{"compound": "MgAl2Te3Se", "space_group": "P1, No. 1", "method": "r²SCAN with spin–orbit coupling", "VB spin splitting [meV]": 30, "valence-band spin-splitting strength αv [eV Å]": 0.28, "SOC-induced conduction-band spin splitting [meV]": 0.00, "spin-splitting parameter α of the conduction band [eV Å]": 0.16}
{"compound": "Ba2Mg15In2", "space_group": "R-3m", "method": "r²SCAN", "spectral reflectance R(λ) at 450 nm [%]": 78, "spectral reflectance R(λ) at 550 nm [%]": 77, "spectral reflectance R(λ) at 633 nm [%]": 78, "spectral reflectance R(λ) at 650 nm [%]": 78}
{"compound": "Gd3ReO8", "space_group": "P21/c", "method": "r²SCAN", "E_form [eV/atom]": -3.07}
{"compound": "Hf4CoCu3", "space_group": "Pmm2, No. 25", "method": "r²SCAN", "electron occupation of the 5d subshell per hafnium atom": 3.2, "occupied Hf 5d band centre relative to EF [eV]": -2.22, "electron occupation of the 3d subshell per cobalt atom": 7.8, "occupied Co 3d band centre relative to EF [eV]": -2.12, "electron occupation of the 3d subshell per copper atom": 9.6, "occupied Cu 3d band centre relative to EF [eV]": -3.83}